Simulation summary

rev-vdW-DF2 on r²SCAN+rVV10 geometries run on CaMgSi2O6 glass, one H2 molecule, at one cell's bottleneck, in a ring of 2 Mg, 3 Si and 5 O atoms, centred 2.01 Å from the nearest atom of the undisturbed glass, closest contact H to O 2.16 Å (remark: not checked against measurements; a learned potential made the glass; one of the path's saddles is unconfirmed, so the barrier may be too low) finished: barrier to permeation (highest point of the easiest path through the glass, relative to the free gas) = 0.85 eV, barrier to diffusion (highest point of the easiest path through the glass, relative to the lowest site) = 0.88 eV
r²SCAN+rVV10 run on amorphous SiO2 structure of typical density obtained via bond-switching moves, one Cl2 molecule, at one cell's bottleneck, in a ring of 7 Si and 7 O atoms, centred 2.54 Å from the nearest atom of the undisturbed glass, closest contact Cl to O 2.61 Å (remark: not checked against measurements; the glass is a bond-switching model) finished: barrier to permeation (highest point of the easiest path through the glass, relative to the free gas) = 1.27 eV, barrier to diffusion (highest point of the easiest path through the glass, relative to the lowest site) = 1.85 eV, zero-point correction to the barrier to permeation = 0.05 eV
r²SCAN+rVV10 run on amorphous As2Se3, one N2 molecule, at one cell's bottleneck, centred 2.2 Å from the nearest atom of the undisturbed glass, closest contact N to As 2.96 Å (remark: not checked against measurements; a learned potential made the glass; a lower path may be missing) finished: barrier to permeation (highest point of the easiest path through the glass, relative to the free gas) = 0.86 eV, barrier to diffusion (highest point of the easiest path through the glass, relative to the lowest site) = 1.02 eV, zero-point correction to the barrier to permeation = 0.04 eV
r²SCAN+rVV10 run on LaAlO3 glass, one H2 molecule, at one cell's bottleneck, in a ring of 2 Al, 2 La and 4 O atoms, centred 1.13 Å from the nearest atom of the undisturbed glass, closest contact H to O 1.87 Å (remark: not checked against measurements; a learned potential made the glass; bonds of the glass change; for the intact gas, which may also react with the glass) finished: barrier to permeation (highest point of the easiest path through the glass, relative to the free gas) = 1.28 eV, zero-point correction to the barrier to permeation = 0.17 eV
PBE0-D3(BJ) on r²SCAN+rVV10 geometries run on TiSi2O6 glass, one NH3 molecule, at one cell's bottleneck, in a ring of 1 Ti, 5 Si and 6 O atoms, centred 1.66 Å from the nearest atom of the undisturbed glass, closest contact H to O 1.76 Å (remark: not checked against measurements; a learned potential made the glass; one of the path's saddles is unconfirmed, so the barrier may be too low; a lower path may be missing) finished: barrier to permeation (highest point of the easiest path through the glass, relative to the free gas) = 0.36 eV, barrier to diffusion (highest point of the easiest path through the glass, relative to the lowest site) = 1.26 eV
rev-vdW-DF2 on r²SCAN+rVV10 geometries run on Si-rich a-SiN:H with 13 at.% H (Si52N56H16 model), one NH3 molecule, at one cell's bottleneck, in a ring of 8 Si and 7 N atoms, centred 1.47 Å from the nearest atom of the undisturbed glass, closest contact H to H 1.57 Å (remark: not checked against measurements; the glass is a bond-switching model; for the intact gas, which may also react with the glass; one of the path's saddles is unconfirmed, so the barrier may be too low; a lower path may be missing) finished: barrier to permeation (highest point of the easiest path through the glass, relative to the free gas) = 3.28 eV, barrier to diffusion (highest point of the easiest path through the glass, relative to the lowest site) = 3.84 eV
r²SCAN+rVV10 run on Sc2O3 glass, one He atom, at one cell's bottleneck, in a ring of 3 Sc and 3 O atoms, centred 1.82 Å from the nearest atom of the undisturbed glass, closest contact He to O 2.01 Å (remark: not checked against measurements; a learned potential made the glass) finished: barrier to permeation (highest point of the easiest path through the glass, relative to the free gas) = 1.69 eV, barrier to diffusion (highest point of the easiest path through the glass, relative to the lowest site) = 1.07 eV, zero-point correction to the barrier to permeation = 0.09 eV
rev-vdW-DF2 on r²SCAN+rVV10 geometries run on In2O3 glass, one He atom, at one cell's bottleneck, in a ring of 4 In and 4 O atoms, centred 1.68 Å from the nearest atom of the undisturbed glass, closest contact He to O 2.03 Å (remark: not checked against measurements; a learned potential made the glass; a lower path may be missing) finished: barrier to permeation (highest point of the easiest path through the glass, relative to the free gas) = 2.06 eV, barrier to diffusion (highest point of the easiest path through the glass, relative to the lowest site) = 1.50 eV
r²SCAN on r²SCAN+rVV10 geometries run on La2Si2O7 glass, one Kr atom, at one cell's bottleneck, in a ring of 5 La, 1 Si and 6 O atoms, centred 1.79 Å from the nearest atom of the undisturbed glass, closest contact Kr to O 2.61 Å (remark: not checked against measurements; a learned potential made the glass; bonds of the glass change; the energy may include a settling of the glass; a lower path may be missing) finished: barrier to permeation (highest point of the easiest path through the glass, relative to the free gas) = 4.10 eV, barrier to diffusion (highest point of the easiest path through the glass, relative to the lowest site) = 3.36 eV
r²SCAN+rVV10 run on amorphous GeSe2, one NH3 molecule, at one cell's bottleneck, centred 2.15 Å from the nearest atom of the undisturbed glass, closest contact H to Se 2.62 Å (remark: not checked against measurements; a learned potential made the glass; one of the path's saddles is unconfirmed, so the barrier may be too low; a lower path may be missing) finished: barrier to permeation (highest point of the easiest path through the glass, relative to the free gas) = 0.25 eV, barrier to diffusion (highest point of the easiest path through the glass, relative to the lowest site) = 1.34 eV, zero-point correction to the barrier to permeation = 0.06 eV
r²SCAN on r²SCAN+rVV10 geometries run on MgSiO3 glass, one Ne atom, at one cell's bottleneck, in a ring of 3 Mg, 3 Si and 6 O atoms, centred 1.63 Å from the nearest atom of the undisturbed glass, closest contact Ne to O 2.33 Å (remark: not checked against measurements; a learned potential made the glass; bonds of the glass change) finished: barrier to permeation (highest point of the easiest path through the glass, relative to the free gas) = 1.75 eV, barrier to diffusion (highest point of the easiest path through the glass, relative to the lowest site) = 1.54 eV
PBE0-D3(BJ) on r²SCAN+rVV10 geometries run on Nb2O5 glass, one N2 molecule, at one cell's bottleneck, in a ring of 6 Nb and 6 O atoms, centred 2.14 Å from the nearest atom of the undisturbed glass, closest contact N to O 2.55 Å (remark: not checked against measurements; a learned potential made the glass; bonds of the glass change) finished: barrier to permeation (highest point of the easiest path through the glass, relative to the free gas) = 0.82 eV, barrier to diffusion (highest point of the easiest path through the glass, relative to the lowest site) = 1.19 eV
rev-vdW-DF2 on r²SCAN+rVV10 geometries run on glassy SiO_x at x = 1.5 (Si44O66 structural model), one NH3 molecule, at one cell's bottleneck, centred 2.77 Å from the nearest atom of the undisturbed glass, closest contact H to O 2.32 Å (remark: not checked against measurements; the glass is a bond-switching model; for the intact gas, which may also react with the glass; the gas only turns or shifts at the saddle; one of the path's saddles is unconfirmed, so the barrier may be too low) finished: barrier to permeation (highest point of the easiest path through the glass, relative to the free gas) = 0.12 eV, barrier to diffusion (highest point of the easiest path through the glass, relative to the lowest site) = 0.83 eV
r²SCAN+rVV10 run on HfAl2O5 glass, one Kr atom, at one cell's bottleneck, in a ring of 5 Al and 5 O atoms, centred 1.17 Å from the nearest atom of the undisturbed glass, closest contact Kr to Al 2.48 Å (remark: not checked against measurements; a learned potential made the glass; bonds of the glass change; a lower path may be missing) finished: barrier to permeation (highest point of the easiest path through the glass, relative to the free gas) = 5.99 eV, barrier to diffusion (highest point of the easiest path through the glass, relative to the lowest site) = 4.37 eV, zero-point correction to the barrier to permeation = 0.03 eV
r²SCAN+rVV10 run on amorphous SnO2, one triplet O2 molecule, at one cell's bottleneck, centred 1.37 Å from the nearest atom of the undisturbed glass, closest contact O to Sn 2.18 Å (remark: not checked against measurements; a learned potential made the glass; bonds of the glass change; the search can miss sites where the gas takes an electron or reacts; what the saddle joins is unconfirmed; the barrier is only a lower bound for its path; the gas is partly an ion, which semilocal DFT favours; some of the gas's spin passes to the glass; a lower path may be missing) finished: barrier to permeation (highest point of the easiest path through the glass, relative to the free gas) = 4.53 eV, barrier to diffusion (highest point of the easiest path through the glass, relative to the lowest site) = 2.91 eV, zero-point correction to the barrier to permeation = 0.05 eV
rev-vdW-DF2 on r²SCAN+rVV10 geometries run on P-doped silica glass (PSG, atomic P/Si = 1/8, Si32P4O74 supercell), one Cl2 molecule, at one cell's bottleneck, in a ring of 9 Si, 1 P and 10 O atoms, centred 2.17 Å from the nearest atom of the undisturbed glass, closest contact Cl to O 2.72 Å (remark: not checked against measurements; the glass is a bond-switching model) finished: barrier to permeation (highest point of the easiest path through the glass, relative to the free gas) = 1.21 eV, barrier to diffusion (highest point of the easiest path through the glass, relative to the lowest site) = 1.56 eV